{"compound": "AlB2-type VB₂", "space_group": "P6/mmm", "system": "crystal structure from r2SCAN", "method": "HSE", "(ρ₀λ)_a, constant mean free path [×10⁻¹⁶ Ω m²]": 8.60, "c-axis ρ₀λ figure of merit in the constant-mean-free-path approximation [×10⁻¹⁶ Ω m²]": 6.19, "ρ×λ figure of merit (constant mean free path, from the isotropic average of the conductivity tensor) [×10⁻¹⁶ Ω m²]": 7.61}
{"compound": "wurtzite AlN with Ca on 8.33% of the cation sites and Zr on 8.33% of the cation sites", "system": "stress-free, one quasi-random Al40Ca4Zr4N48 cell", "method": "DFT-LDA", "κ⊥ (static, perpendicular to c, fixed strain)": 9.38, "εzz (static, z ∥ c) at constant strain": 11.83}
{"compound": "unsupported (100) nanosheet comprising 6 cationic layers of m-HfO₂ (P21/c)", "system": "O → 2 Cl substitution, 1 per 27 Å² on each side", "method": "HSE06 on r²SCAN+rVV10 geometries", "remark": "not checked against measurements", "E_surf (mean of both faces, relative to the crystal and free HCl and H2O at 0 K) [J/m^2]": 1.08, "E_form referenced to monoclinic P21/c bulk and free molecular HCl and H₂O at 0 K [meV per cation]": 304.6, "formation energy of the Cl-substituted slab from the clean slab and HCl with loss of H₂O, per O replaced by 2 Cl (negative if favourable) [eV]": -1.266, "absolute difference in E_vac between the top and bottom surfaces [eV]": 0.00, "ionisation potential shift relative to the clean slab (measured from the bulk valence band maximum, averaged over the two faces) [eV]": 0.69}
{"compound": "Pca2₁ HfO₂ with 3.12% Sr on cation sites, compensated by vacancies on 1.56% of O sites", "system": "(111) layer under equibiaxial strain of +2%, one Hf₃₁SrO₆₃ special quasi-random cell, domain-wall-free switching through Pbcm with oxygen displaced across the cation layers", "method": "GGA-PBEsol", "remark": "not checked against measurements", "ferroelectric switching barrier [meV per formula unit]": 165.5, "energy offset of the reversed-polarization state from the starting state, without dopant migration [meV per formula unit]": -0.9, "spontaneous polarization Ps (half the switched charge along c) [μC/cm²]": 69.4}
{"compound": "bare W(110)", "system": "reaction [C2H6N]* + HfI4 → I* + [C2H6N]HfI3 at a full inhibitor layer of bis(dimethylamino)dimethylsilane (bound by SiMe2(NMe2)2 → SiC4H12N* + C2H6N*; 1.3 per nm²), 1.48 nm² cell", "method": "optB88-vdW//r²SCAN+rVV10", "remark": "not checked against measurements; an unconfirmed saddle", "apparent activation energy relative to the separated reactants [eV]": 0.09, "reaction barrier from the adsorbed state [eV]": 0.78}
{"compound": "the gas-phase reaction BMe2(NMe2) → BMe(NMe2) + Me", "method": "a collision-limit estimate on PBE0-D3(BJ)", "remark": "not checked against measurements", "maximum possible log10 k∞ at 200 °C, k∞ in s⁻¹": -26.8, "maximum possible log10 k∞ at 300 °C, k∞ in s⁻¹": -18.9, "maximum possible log10 k∞ at 400 °C, k∞ in s⁻¹": -13.3}
{"compound": "tetragonal perovskite BaTiO₃", "system": "Mo substituting for Ti, atoms exchanged with reservoirs of the pure elements", "method": "rev-vdW-DF2 with HSE06 band edges", "remark": "the perfect host is probably unstable at 0 K; not checked against measurements", "defect formation energy E^f for a mid-gap Fermi level [eV]": 1.94, "ground-state defect charge for EF − EV = Eg/2 [e]": 2}
{"compound": "BHCl₂ on Ni(111)", "method": "detailed balance with unit sticking on rev-vdW-DF2", "remark": "this method missed its lab check on binding energies", "log10(kd/s⁻¹) for desorption at 200 °C": 1.1, "log10(kd/s⁻¹) for desorption at 300 °C": 3.8, "log10(kd/s⁻¹) for desorption at 400 °C": 5.7}
{"compound": "solution reaction HF + Sn(OH)₃(OIn(OH)₂(H₂O)) → InF(OH)₂(H₂O) + Sn(OH)₄ (solvent: water)", "system": "in pure water, 1 M undissociated molecules, continuum solvation only", "method": "r²SCAN-D4/SMD//B3LYP-D4", "remark": "checked against only a few measurements; the continuum hydrates HF too weakly", "ΔG_rxn at 25 °C [kJ mol⁻¹]": -41.5}
{"compound": "gaseous Ir(O2CH)2⁻", "system": "anion of: bis(formato)iridium", "method": "ωB97M-V//ωB97X-D3(BJ)", "remark": "a ground state's spin is unsure", "ground-state spin multiplicity (2S + 1)": 1}
{"compound": "van der Waals stack of 3 WS₂ monolayers in AbA/BcB/AbA registry", "system": "anions in capital letters, lowest plane first, gate-doped equally from both sides, carrier distribution at 300 K, atoms not allowed to move, steps give the vacuum over the slab relative to that under it, both extrapolated to the plane equidistant from the topmost and bottommost atoms", "method": "r²SCAN+rVV10", "remark": "this method missed its lab check", "out-of-plane potential step at hole sheet concentration ps = 3×10¹³ cm⁻² [mV]": 0.0, "out-of-plane potential step at hole sheet concentration ps = 1×10¹³ cm⁻² [mV]": 0.0, "out-of-plane potential step at hole sheet concentration ps = 0.3×10¹³ cm⁻² [mV]": 0.0, "potential step ΔV at zero doping [mV]": 0.0, "electrostatic potential step at ne = 0.3×10¹³ cm⁻² [mV]": 0.0, "electrostatic potential step at ne = 1×10¹³ cm⁻² [mV]": 0.0}
{"compound": "the second intermediate in the aqueous cleavage of the B-O bond of B(OH)2-OSi(OH)3 (a cluster model of borosilicate glass) by water (helped by H2SO4)", "system": "3 further explicit waters, etchant at 1 mol/L, its parts already together, associative path; at this point: adduct", "method": "B3LYP-D4/C-PCM", "distance between the central B and the leaving O [angstrom]": 1.599}
{"compound": "WF₆ + HCl → WClF₅ + HF protolysis transition state in the gas phase", "system": "singlet reaction channel", "method": "ωB97X-D3(BJ)", "interatomic distance R(W-F) of the cleaving bond [angstrom]": 2.08, "Mayer bond order (MBO) of the W–F bond being broken": 0.59, "interatomic distance R(H-Cl) of the cleaving bond [angstrom]": 1.47, "Mayer bond order (MBO) of the H–Cl bond being broken": 0.60, "r(W–Cl) for the bond being formed [angstrom]": 2.63, "forming-bond W-Cl Mayer BO": 0.56}
{"compound": "gas-phase ion-pair formation e⁻ + Ir(dmae) → Ir⁻ + dmae⁺ (rearranged) + e⁻", "system": "dmae: 2-dimethylaminoethoxo", "method": "B2GP-PLYP-D3(BJ)//ωB97X-D3(BJ)", "remark": "not checked against measurements", "thermochemical onset at 0 K [eV]": 6.87}
{"compound": "a-Al₂O₃ with a surface OH coverage of 7.2 per nm²", "system": "H2 adsorbed on a full inhibitor layer of (dimethylamino)trimethylsilane (bound by SiMe3(NMe2) + H* → SiC3H9* + C2H7N; 2.7 per nm²), 1.11 nm² surface unit cell", "method": "transition-state theory on optB88-vdW//r²SCAN+rVV10", "remark": "r2SCAN+rVV10 missed its lab check on layers' densities and losses; one patch of a glass that a learned potential made; the slab has a lower form", "Arrhenius activation energy Ea,des for desorption of the intact molecule, T = 250 °C [eV]": 0.07, "log10(k_des/s⁻¹) for molecular desorption at 150 °C": 11.7, "log10(k_des/s⁻¹) for molecular desorption at 250 °C": 11.9, "log10(k_des/s⁻¹) for molecular desorption at 350 °C": 12.0, "log10(k_des/s⁻¹) for molecular desorption at 450 °C": 12.0}
{"compound": "amorphous In-Ga mixed oxide with a molar In-to-Ga ratio of 1:1", "system": "O atom (bonded to 3 In and 1 Ga; 2.94 Å from the defect) at interstitial H (charge -1; as a hydroxyl; nearest metals Ga at 2.4 Å, Ga at 2.5 Å, In at 2.7 Å, In at 2.7 Å and Ga at 2.7 Å)", "method": "HSE06 on r²SCAN geometries", "remark": "such values missed their lab check; a learned potential made the glass; metals trap two of the electrons, and in HSE06 such forms are almost never as stable as charge +1; includes a lasting rearrangement of the glass", "NQCC C_Q for ¹⁷O [MHz]": -3.36}